Calculations on WTaTe₄ (P-6m2) (-2% biaxial strain parallel to (0001)) with rev-vdW-DF2 (remark: doubtful) yield an elastic strain energy of 10.16 meV per atom.
Calculations on Co₃Cu (P-6m2) (under +2.25% shear between [1-100] and [0001]) with MACE-MPA-0 (machine-learned potential) yield an elastic strain energy of 1.065 meV per atom and a shearing stress (τ) of 1.346 GPa.
Calculations on coloradoite (HgTe) (under +1.5% shear between [110] and [001]) with Stillinger-Weber (force field) yield an elastic strain energy of 0.415 meV per atom and a shearing stress (τ) of 0.262 GPa.
Calculations on ZrSiTe (P4/nmm) (-1% uniaxial strain along [110]) with PBE+D3(BJ) yield an elastic strain energy of 1.380 meV per atom and an applied uniaxial stress (σ > 0 for tension) of -2.089 GPa.
With PBE+D3(BJ), we obtain for AlBNAs (P-6m2) (uniaxially strained by -1% along [11-20]) an elastic strain energy of 1.774 meV per atom and an applied uniaxial stress (σ > 0 for tension) of -3.635 GPa.
Calculations on ordered Sn₀.₁Si₀.₄Ge₀.₅ (I-4m2) (-3.6% biaxial strain parallel to (001)) with DFT (PBE) yield an elastic strain energy of 26.08 meV per atom and a mean in-plane stress (negative in compression) of -5.234 GPa.
Calculations on MnCoPtPd (Pmm2) (-1.5% uniaxial strain along [100], other dimensions held) with PET-OMat-S (machine-learned potential) yield an elastic strain energy of 2.743 meV per atom and an applied uniaxial stress (σ > 0 for tension) of -4.166 GPa.
Calculations on TiYGe (P4/nmm) (-2.4% biaxial strain parallel to (001)) with MACE-MPA-0 (machine-learned potential) yield an elastic strain energy of 13.45 meV per atom and a mean in-plane stress (negative in compression) of -4.337 GPa.